When substitutional Cu on the Zn site at a perfect screw dislocation in ZnSe (F-43m) (b = 1/2⟨110⟩, u = ⟨110⟩, minimum-energy core found, linear defect density of one per 16.0 Å) is calculated with DFT-r2SCAN, the nearest-neighbor distance of Cu at the dislocation core, charge state -1 is 2.31 Å, the Loewdin partial charge of the copper atom at the dislocation core, for overall defect charge -1 is 0.59 e, the lowest-energy site to core center distance (q = -1) is 1.4 Å and the excess Voronoi cell volume in the defect-free core at its preferred segregation site (charge state -1) is 11.8 %.

When copper replacing silicon at the Frank partial dislocation bordering an inserted extra plane in Si (Fd-3m) (Burgers vector 1/3⟨111⟩, line along ⟨110⟩, fault plane (111), core structure: 5/7 ring, with every atom fourfold, one defect per 15.4 Å of line) is calculated with DFT-r2SCAN, the nearest-neighbour distance of Cu in the bulk, charge state -1 is 2.28 Å and the q_Löwdin(Cu), bulk, defect charge -1 is 0.78 e.